{"compound": "Ca2MgTe3", "space_group": "Cmcm", "method": "optB88-vdW", "remark": "doubtful: it includes the strain energy of another functional's geometry", "ΔH_f [eV/atom]": -1.37}
{"compound": "Al2GaP2As", "space_group": "No. 119", "method": "mBEEF", "remark": "doubtful", "electron effective mass [m_0]": 0.37}
{"compound": "NiZrHfSi3", "space_group": "No. 38", "system": "on the lattice of HfTiNiSi3", "method": "hybrid DFT (HSE06)", "remark": "without LO-TO splitting", "highest optical phonon frequency at Γ [cm^-1]": 416}
{"compound": "VP", "space_group": "I41md", "system": "on the lattice of WP", "method": "TPSS", "density of states within about 0.2 eV of the Fermi energy [states/eV per atom]": 0.341, "⟨v_F⟩ [10⁵ m/s]": 2.126}
{"compound": "Y3Sb2S", "space_group": "No. 164", "method": "HISS", "V/N [A^3/atom]": 26.6}
{"compound": "Ag2Sb2Se3S3", "space_group": "Cm", "method": "DFT (r2SCAN)", "highest Gamma-point phonon wavenumber of the calculated cell [cm^-1]": 363.5}
{"compound": "Al4InP4As", "space_group": "No. 160", "system": "+2% uniaxial strain along [1-100]", "method": "DFT (PBEsol)", "static relative permittivity": 11.4}
{"compound": "Cs2GeCl5I", "space_group": "No. 107", "system": "+1.5% biaxial strain in the (110) plane, other dimensions held", "method": "DFT (PBEsol)", "lowest ω_opt(Γ) (< 0 if imaginary) [cm^-1]": 29.63}